Formula & Symmetry & System & Method & Remark & Result \\
\hline
amorphous Ta₂O₅ surface with an OH density of 4.7 nm⁻² & - & butylphosphonic acid adsorbed, 1.27 nm² cell & transition-state theory on HSE06-D3(BJ)//r2SCAN+rVV10 & not checked against measurements; one patch of a glass that a learned potential made; the slab has a lower form & Arrhenius activation energy of molecular desorption (250 °C) 2.21 eV; log10 of the rate constant of molecular desorption in s⁻¹ (150 °C) -5.3; log10 of the rate constant of molecular desorption in s⁻¹ (250 °C) -0.3; log10 of the rate constant of molecular desorption in s⁻¹ (350 °C) 3.1; log10 of the rate constant of molecular desorption in s⁻¹ (450 °C) 5.6 \\
gaseous TaF5(CO) & - & name: carbonylpentafluorotantalum & binary-encounter-Bethe (BEB) theory on Hartree-Fock orbitals with an ωB97M-V threshold & not checked against measurements; its ionization threshold is unsure; Hartree-Fock's electronic state may differ from DFT's & electron-impact ionization rate coefficient (Maxwellian electrons, kT = 2 eV) 1.3e-17 m³/s; electron-impact ionization rate coefficient (Maxwellian electrons, kT = 3 eV) 2.6e-16 m³/s; electron-impact ionization rate coefficient (Maxwellian electrons, kT = 5 eV) 3.7e-15 m³/s; electron-impact ionization rate coefficient (Maxwellian electrons, kT = 10 eV) 3.5e-14 m³/s \\
H-covered Si(110) & - & reaction GeH3SiH3(g) + H* → SiH3* + GeH4(g) (exchange with a surface group; the molecule's Si atom gives one of its own H atoms to the leaving group, and takes the surface's) at a surface Si atom, 1.25 nm² cell & r2SCAN+rVV10 & not checked against measurements & activation barrier (from the adsorbed state) 1.97 eV; transition-state energy (relative to the separated reactants) 1.73 eV; reverse barrier (from the adsorbed products) 1.93 eV; overall barrier (largest rise from any state to a later one, desorption included) 1.97 eV \\
[TiO(C₂O₄)(OH)₂]2− in water & - & distorted square pyramidal, singlet, ligand bound by 2 carboxyl O; ligand, in any protonation state: oxalate & ωB97M-V/SMD//B3LYP-D4 with no outer waters & - & intrinsic atomic orbital charge on Ti 1.39 e; intrinsic atomic orbital charge on the oxalate ligand -1.52 e; mean intrinsic atomic orbital charge per hydroxide ligand -0.53 e; intrinsic atomic orbital charge on the oxo ligand -0.81 e; intrinsic atomic orbital charge on the most positive H 0.391 e \\
the gas-phase reaction ZrCl3Br → ZrCl3 + Br & - & - & CCSD(T)//PBE0-D3(BJ) & not checked against measurements & bond dissociation enthalpy at 298 K 407.3 kJ/mol \\
bilayer of WSSe (Se-W-S from the bottom) on WSe2 sliding from AbA BaB to AbA CbC stacking & - & sites lettered from the bottom, anions in capitals, strained to a common lattice & rev-vdW-DF2 & not checked against measurements; sensitive to the choice of valence shells & interlayer binding energy (in AbA BaB stacking) 23.05 meV/Å²; sliding barrier (out of AbA BaB stacking) 31.25 meV per unit cell; sliding barrier per area (out of AbA BaB stacking) 3.386 meV/Å²; sliding barrier (out of AbA CbC stacking) 2.31 meV per unit cell; peak interlayer shear stress (out of AbA BaB stacking) 677 MPa \\
rearranged, initially bare m-HfO₂(001) slab with O replaced at an areal density of 0.9 nm⁻² by 2 Cl per O & - & reaction O(surface) + 2 HCl(g) → 2 Cl(surface) + H2O(g), 1.05 nm² cell & rev-vdW-DF2//r2SCAN+rVV10 & not checked against measurements & mean reaction energy (from zero up to this coverage) -2.70 eV \\
adsorbate-free Pt (111) facet & - & C atom (in C8H10O2Ru; bonded to O and Ru, and to Pt of the surface; one of 2 alike) of the adsorbed product of the step Ru(dmbd)(CO)3 → Ru(dmbd)(CO)2* + CO* (dmbd = 2,3-dimethylbutadiene), coverage 0.94 per nm² & r2SCAN on r2SCAN+rVV10 geometries & the program warned about the relaxation's electronic state; the product may have lower forms & Bader charge of C (ground state) 0.94 e; Bader charge of C (with the core hole, counting its charge) 0.25 e; adsorbate's gain of Bader electrons with the core hole (which overstates the charge transfer) 1.01; range of the initial-state C 1s shifts over the like atoms (highest less lowest) 0.07 eV \\
amorphous oxide with a metal composition of In:Ga:Zn = 2:1:2 & - & O atom (bonded to 1 In, 1 Ga and 1 Zn; 3.44 Å from the defect) at an O vacancy holding one H (charge +1; as H on metal; the missing O was bonded to 2 In and 2 Zn; nearest metals In at 2.1 Å, In at 2.3 Å, Zn at 2.5 Å, Zn at 3.1 Å and In at 3.7 Å) & r²SCAN & such values missed their lab check; a learned potential made the glass & quadrupole coupling C_Q of ¹⁷O 4.17 MHz; field-gradient asymmetry η 0.35 \\
amorphous In-Ga-Zn oxide (In:Ga:Zn = 2:1:3) & - & O atom (of those within 4 Å) whose 1s level changes most at an O vacancy holding one H (charge +1) & HSE06 ΔSCF on r2SCAN geometries & not checked against measurements; a learned potential made the glass & scatter (1σ) of the core-level O 1s binding-energy shift (over 6 sites) 0.52 eV \\
Pca2₁ HfO₂ with 6.25% Nd on cation sites, compensated by vacancies on 1.56% of O sites & - & (001) film at -2% biaxial strain, one quasi-random Hf30Nd2O63 cell, single domain, axis 1 the long one and 3 along the polarization as counted from fluorite & r²SCAN & not checked against measurements & elastic constant C11 426 GPa; elastic constant C22 390 GPa; elastic constant C33 415 GPa; elastic constant C23 144 GPa; elastic constant C13 135 GPa; elastic constant C12 182 GPa \\
Ru(PF₃)₅(ads) → Ru(PF₃)₄(ads) + PF₃(ads) on O-covered Ru(0001), initial O coverage 7.5 atoms nm⁻² & - & 1.59 nm² cell & rev-vdW-DF2 & this method puts whole depositions too far uphill; an adsorbed state may be short-lived & reaction energy (each species adsorbed separately) -1.27 eV \\
B1 magnesium monoxide & - & lead-on-magnesium substitution, in its lowest form at each charge & HSE & not checked against measurements & change in formation energy at a hydrostatic volume change of -1.5% (charge 0) 322 meV; change in formation energy at a hydrostatic volume change of +1.5% (charge 0) -311 meV; change in formation energy at -2% biaxial strain in the (001) plane (charge 0) 632 meV; change in formation energy at +2% biaxial strain in the (001) plane (charge 0) -520 meV; change in formation energy at -1% strain under uniaxial stress along [110] (charge 0) 139 meV; change in formation energy at +1% strain under uniaxial stress along [110] (charge 0) -135 meV \\
bare Al(111) & - & C atom (bonded to H and 2 C; one of 3 alike) of intact adsorbed pyridine, coverage 0.91 per nm² & r2SCAN ΔSCF on r2SCAN+rVV10 geometries & not checked against measurements; a charge-transfer final state, so the main line may lie higher & core-level C 1s binding-energy shift (relative to C bonded to H and 2 C in gaseous pyridine, 1.39 and 1.39 Å from its heavy neighbours, after adding the adsorbate-free surface's work function) -1.53 eV; final-state (screening) part of the C 1s shift (relative to C bonded to H and 2 C in gaseous pyridine, 1.39 and 1.39 Å from its heavy neighbours, after adding the adsorbate-free surface's work function) -3.00 eV \\
reaction of Mo(CH₂CHCH₂)₄ gas with 6 HCHO gas to form solid molybdenum, 6 C₂H₂(g), 6 CO(g) and 10 H₂(g) & - & - & rev-vdW-DF2 & this method missed its lab check, putting depositions too far uphill & electronic reaction energy 16.08 eV; reaction free energy with each gas at 1 bar (200 °C) 3.48 eV; reaction free energy with each gas at 1 bar (300 °C) 1.34 eV; reaction free energy with each gas at 1 bar (400 °C) -0.81 eV \\
diamond-cubic Ge & Fd-3m & interstitial Ge, at the measured lattice, charge +1, spin 1/2, about Cs symmetry, nucleus: Ge with 4 Ge at 2.44 to 2.46 Å, 3.39 Å from the atom with the most spin, mean of 2 alike & DD-PBE0 on HSE06 geometries & this charge is never the stable one & net spin on the atom (in its Voronoi cell) 0.017 electrons \\
Si in the Σ = 5 (210) symmetric tilt boundary of fcc Rh, tilt axis [001] & - & substituting for Rh, 3.1 solute atoms per nm² & PBEsol + Landauer transport & the same calculation in r2SCAN missed its lab check on pure metals' clean boundaries; the solute changed the boundary's structure; may not be converged & specific resistance added to the clean boundary's 0.228 fΩ m²; specific resistance 0.546 fΩ m²; mean electron reflection probability 56.1 %; Landauer conductance per area 1.028 ×10¹⁵ S/m² \\
shorted metal-ferroelectric-metal structure of Pca2_1 Hf₀.₅Zr₀.₅O₂(001) with Ta-terminated TaN(111) as top and bottom electrodes & - & 8 cation planes thick, ordered alloy, rock-salt TaN strained to fit the film, abrupt single-domain model, polarization counted from cubic fluorite, polarized from bottom to top, with one O moved from the film's outermost layer into the electrode at the top interface, one per 79 Å², neutral cell & r2SCAN+rVV10 & not checked against measurements; an electrode reconstructed; the vacancy moved or changed its form; the defect is spread over several sites & distance from the moved O to the nearest N (after relaxation) 2.76 Å \\
a-SiO₂ (4.1 OH/nm²) & - & band of the rock of CH3 bonded to Si (the highest in wavenumber of 3 such; 3 modes per cell) at the reacting site after the step O-H* + SiMe3Cl → O-SiMe3* + HCl, 1.5 nm² cell & r2SCAN+rVV10 & such values missed their lab check in r2SCAN+rVV10; one small patch, and a learned potential made the glass; the product may have lower forms & harmonic wavenumber of the band's lowest mode 838 cm-1; harmonic wavenumber of the band's highest mode 881 cm-1 \\
ceria (ceric oxide) & Fm3̄m & zinc-on-cerium substitution & HSE & - & distance from the Zn atom to its nearest neighbour, O (charge +1) 2.01 Å; displacement of the Zn atom from the lattice site (charge +1) 0.77 Å; distance from the Zn atom to its nearest neighbour, O (charge 0) 2.02 Å; displacement of the Zn atom from the lattice site (charge 0) 0.59 Å; distance from the Zn atom to its nearest neighbour, O (charge -2) 2.06 Å; displacement of the Zn atom from the lattice site (charge -2) 0.66 Å \\
zinc-blende CdS & F-43m & interstitial P & r²SCAN & the spin is unsure; a lower state may be missing & unpaired electrons (charge +3) 0.0; unpaired electrons (charge +2) 1; unpaired electrons (charge +1) 0.0; unpaired electrons (charge 0) 1; unpaired electrons (charge -1) 0.0; local moment on the P atom (charge +2, in its PAW sphere) 0.30 μB \\
TiB2 & P6/mmm & H trapped at a vacancy of Ti & PBEsol on rescaled r2SCAN geometries & not checked against measurements & log10 of the vacancies per host atom needed to trap half of the H (100 °C) -17.5; log10 of the vacancies per host atom needed to trap half of the H (400 °C) -10.2; log10 of the vacancies per host atom needed to trap half of the H (800 °C) -6.8 \\
cubic Nb (columbium) & Im3̄m & self-supporting film (orientation (100), thickness 1.83 nm), 11 atomic layers, 300 K, current along [011] & RPBE on rescaled r2SCAN geometries & not checked against measurements & ballistic conductance per width 26.4 G₀/nm; ballistic conductance per cross-sectional area 1.11 ×10¹⁵ S/m²; ratio to the bulk's ballistic conductance per area 0.608; ratio to the bulk's conductivity (at the same constant relaxation time) 0.509 \\
gaseous Mo(iPrCp)2⁺ & - & quartet, cation of: bis(isopropylcyclopentadienyl)molybdenum & ωB97X-D3(BJ) & - & Hirshfeld charge on the Mo atom 0.59 e; Hirshfeld charge on each isopropylcyclopentadienyl ligand 0.21 e; Hirshfeld spin population on the Mo atom 2.57; Hirshfeld spin population on each isopropylcyclopentadienyl ligand 0.21 \\
the gas-phase dissociation Pb(OH)2 → Pb(OH) + OH & - & - & B2GP-PLYP-D3(BJ)//ωB97X-D3(BJ) & not checked against measurements & bond dissociation energy at 0 K 3.40 eV \\
B4 zinc monoxide & - & pair made of a lithium-on-zinc substitution and a zinc monovacancy, charge -2, spin 1/2, about C1 symmetry, nucleus: O with 3 Zn at 1.93 to 1.94 Å and 1 Li at 1.96 Å, 2.95 Å from the atom with the most spin & HSE & - & isotropic ¹⁷O hyperfine coupling a -6.43 MHz; axial ¹⁷O hyperfine coupling b (A∥ = a + 2b) -4.65 MHz; quadrupole coupling eQVzz/h of ¹⁷O 2.73 MHz; field-gradient asymmetry η 0.14; net spin on the atom (in its Voronoi cell) 0.025 electrons; net s spin on the atom (in its PAW sphere) 0.001 electrons \\
solid Al(C11H13N2O)(Me)2 (C11H13N2O has SMILES CC([O-])=CC(C)=NCc1ccccn1) & - & molecular crystal, space group Pnma, 4 formula units per primitive cell & PBE0-D4//rev-vdW-DF2 & the same calculation in rev-vdW-DF2 missed its lab check on differences between like compounds & static sublimation energy (no vibrations) 110.1 kJ/mol; sublimation enthalpy at 298 K (estimated as the static energy minus 2RT) 105.2 kJ/mol; D4 dispersion part of the static sublimation energy 112.5 kJ/mol \\
gas-phase reaction of Ru(CO)₄ with CH₃CH₂I giving the oxidative-addition product Ru(C₂H₅)I(CO)₄ & - & - & ωB97X-D3(BJ) & - & reaction entropy at 298 K and 1 bar -177.6 J/(mol K); zero-point contribution to the reaction enthalpy 6.5 kJ/mol \\
an isolated pair of neutral N and Fe atoms & - & lowest electronic state found, head-on collision, by centre-of-mass energy & scalar-relativistic CCSD(T) & not checked against measurements & distance of closest approach (at 1 eV) 1.249 Å; distance of closest approach (at 3 eV) 1.183 Å; distance of closest approach (at 10 eV) 1.057 Å; distance of closest approach (at 30 eV) 0.895 Å; distance of closest approach (at 100 eV) 0.702 Å; distance of closest approach (at 300 eV) 0.537 Å \\
β-gallium sesquioxide & - & pair made of a silicon-on-gallium substitution and the oxygen self-interstitial, charge +1, on the Ga site with 4 O at 1.84 to 1.87 Å and the O site with 3 Ga at 1.84 to 1.94 Å, atom: O with 1 O at 1.44 Å and 1 Si at 1.65 Å, part of the defect & r2SCAN ΔSCF & such values missed their lab check & core-level O 1s binding-energy shift (relative to the mean over O's sites in the perfect crystal) 2.51 eV; initial-state part of the O 1s shift (relative to the mean over O's sites in the perfect crystal) 2.03 eV; final-state (screening) part of the O 1s shift (relative to the mean over O's sites in the perfect crystal) 0.48 eV \\
(Hf, C)-codoped AlN in the layered hexagonal structure (buckling fixed at zero, 8.33% cation and 8.33% anion substitution, respectively) & - & stress-free, one quasi-random Al44Hf4C4N44 cell & HSE06 on r2SCAN+rVV10 geometries & not checked against measurements & highest filled level relative to the wurtzite phase's (aligned at the anions) 0.73 eV; lowest empty level relative to the wurtzite phase's (aligned at the anions) 0.28 eV \\
cleavage of the PO(OH)–OH bond in gas-phase PO(OH)₂ & - & - & B2GP-PLYP-D3(BJ)//ωB97X-D3(BJ) & not checked against measurements & bond dissociation energy at 0 K 2.35 eV \\